Calculated properties

compound & space group & case & method & remark & result \\
\hline
wz-AlN with Y on 8.33% of all cation sites, added plane by plane to adjacent (0001) layers & - & fully relaxed Al$_{44}$Y$_4$N$_{48}$ supercell & PBEsol & - & c-axis longitudinal acoustic velocity with piezoelectric stiffening 9.79 km/s \\
polar orthorhombic (Pca21) ZrO2 with Zn on 3.12% of the cation sites and compensating vacancies on 1.56% of the O sites & - & (111) film at 0% biaxial strain, one quasi-random Zr31ZnO63 cell, single domain, axis 1 the long one and 3 along the polarization as counted from fluorite & PBEsol & not checked against measurements & d$_{33}$,f along the film normal -2.04 pm/V \\
gas-phase ligand exchange between AlH(CH$_3$)$_2$ and SiH$_2$Cl$_2$ to form Al(CH$_3$)$_2$Cl and SiH$_3$Cl & - & - & CCSD(T)//ωB97X-D3(BJ) & not checked against measurements & enthalpy barrier at 298 K with respect to the free reactants on the singlet potential energy surface -3.9 kJ mol⁻¹ \\
transition state for CH$_3$CH$_2$SH + Si(OCH$_3$)(OSiH$_3$)$_3$ → CH$_3$OH + Si(OSiH$_3$)$_3$(SCH$_2$CH$_3$) in the gas phase & - & singlet path; second reactant: a molecular model of a methoxy group; surface modeled: silica & ωB97X-D3(BJ) & - & H-S distance (breaking bond) 1.71 Å; Mayer bond order of the breaking H–S bond 0.47; Si-O distance (breaking bond) 1.77 Å; Mayer bond order of the breaking Si–O bond 0.83; bond-forming H···O distance 1.13 Å; Mayer's bond order for the nascent hydrogen-oxygen bond 0.49 \\
amorphous In-Ga-Zn-O (In:Ga:Zn = 3:2:1) & - & O atom (bonded to 4 In; 3.60 Å from the defect) at interstitial H (charge -1; as a hydroxyl; nearest metals Zn at 2.3 Å, In at 2.5 Å, Ga at 2.6 Å, In at 2.8 Å and In at 3.4 Å) & r²SCAN & not checked against measurements; a learned potential made the glass; it may ionize in a larger cell; metals trap two of the electrons, and in HSE06 such forms are almost never as stable as charge +1; without the cell's charged background, about 0.2 eV higher per unit of positive charge; with the core hole its sign may differ & initial-state O 1s binding energy relative to the average for oxygen in the defect-free film -0.09 eV; initial-state ΔBE(O 1s) vs. the same atom without the defect -0.61 eV \\
bilayer GaS (parallel, AbbA BccB stacking) & - & registry given bottom first, anions in caps, symmetric dual-gate FET doping, electronic T = 300 K, frozen ions & rev-vdW-DF2 & not checked against measurements & fractional carrier population of layer 1 from the bottom at a p-type doping of 3×10¹³ cm⁻² 0.49; fractional carrier population of layer 2 from the bottom at a p-type doping of 3×10¹³ cm⁻² 0.51; fractional carrier population of layer 1 from the bottom at a p-type doping of 1×10¹³ cm⁻² 0.49; fractional carrier population of layer 2 from the bottom at a p-type doping of 1×10¹³ cm⁻² 0.51; fractional carrier population of layer 1 from the bottom at a p-type doping of 0.3×10¹³ cm⁻² 0.49; fractional carrier population of layer 2 from the bottom at a p-type doping of 0.3×10¹³ cm⁻² 0.51 \\
Pd on S's site in free-standing monolayer PdS2 (pentagonal) & - & - & dielectric-dependent range-separated hybrid r2SCAN & such values missed their lab check & (0/-) thermodynamic transition level above the valence band edge 2.46 eV; (0/-) thermodynamic transition level below the conduction band edge 0.30 eV; ε(0/-1) − E$_{vac}$ -4.07 eV \\
α-gallium(III) nitride & - & Si$_\text{N}$ center, growth conditions chosen to minimise the dopant's formation energy, chemical potentials of -1.24 eV (Si) and -1.3 eV (N) referenced to the elements & r2SCAN with HSE06 band edges & an unsure finite-size correction; not checked against measurements & E$_f$(q = +5, E$_F$ = E$_{VBM}$) 2.04 eV; E$_f$(q = +4, E$_F$ = E$_{VBM}$) 2.72 eV \\
B13C2 & R-3m & r2SCAN structure & r2SCAN + Boltzmann transport with a constant mean free path & not checked against measurements & transverse orbital magnetoresistance Δρ/ρ at Bλ = 100 T nm (averaged over three axes) 0.75 %; transverse orbital magnetoresistance Δρ/ρ at Bλ = 1000 T nm (averaged over three axes) 28 %; longitudinal Lorentz-force magnetoresistance Δρ/ρ$_0$ (three-axis mean, B × mean free path = 100 T nm) 0.45 %; longitudinal Lorentz-force magnetoresistance Δρ/ρ$_0$ (three-axis mean, B × mean free path = 1000 T nm) 17 % \\
the gas-phase dissociative electron attachment e⁻ + CrOF3 → CrF3⁻ + O & - & - & CCSD(T)//ωB97X-D3(BJ) & not checked against measurements; a large triples correction & 0 K thermochemical limit for the reaction 1.71 eV \\
interstitial O in amorphous In-Ga-Zn-O with an In:Ga:Zn atomic ratio of 3:1:1 & - & at a site where it rests at charge 0 as a peroxide ion, with O bonded to Zn at 2.00 Å, In at 2.19 Å, In at 2.21 Å, and O bonded to In at 2.33 Å, In at 2.42 Å, Zn at 2.50 Å, In at 2.55 Å & r²SCAN & a learned potential made the glass; not checked against measurements, and a related check on crystals missed; one site in one model & (0/2-) thermodynamic transition level above the valence band edge 0.59 eV \\
nickel monoaluminide & Pm$\bar{3}$m, no. 221 & vacancy-assisted cobalt migration, substitutional on the Al site, paired with V_Al & PBEsol on r2SCAN geometries & - & Co magnetic moment at the saddle point 0.0 μ_B \\